r²SCAN predicts that monoclinic Mg2HfZrN4 (P2/m, No. 10) ((001) biaxial strain, ε = -2%) has a mean atomic volume of 11.0 A^3/atom.
r²SCAN predicts that hexagonal scandium polonide (P63/mmc, No. 194) has a wavenumber of the lowest-lying optical phonon at the Brillouin zone centre (negative if imaginary) of 70.81 cm⁻¹.
r2SCAN+D3(BJ) predicts that monoclinic Y3ScBi4O12 (Pm, No. 6) has a direction-averaged hole mass mh (harmonic mean) of 1.427 m_e.
WC predicts that orthorhombic MgBe3S3Se (Pmm2, No. 25) has an electron band mass of 0.22 m_e.
HSEsol gives Sb4S3 (R-3m) (+2% biaxial strain in the (0001) plane, other dimensions held) a calculated band gap of 0.00 eV.
PBEsol predicts that tetragonal Fe6SiGe (P4/mmm, No. 123) (collinear AFM, moments changing sign from one (100) plane to the next) has a net spin moment of 0.11 μB per atom.
PBEsol gives orthorhombic AgTiSnS4 (Imma, No. 74) (-1% strain applied along the [001] axis) a mean atomic volume of 20.6 A^3/atom.
PBEsol predicts that orthorhombic GaAlB2As4 (Amm2, No. 38) has a mean atomic volume of 17.9 A^3/atom.
PBEsol gives rhombohedral MgB2GeO6 (R-3, No. 148) a low-frequency dielectric constant of 8.7.
AK13 gives Ba3ZrTi2O9 (Amm2) an electron band mass of 0.89 m_e.
PET-OMat-S (machine-learned potential) gives Sn3Ge2Si7 (P3m1) a mean atomic volume of 24.6 A^3/atom.
OFR2 predicts that cubic ZnPd2Ag (Fm-3m, No. 225) has an E_f of -0.30 eV atom⁻¹.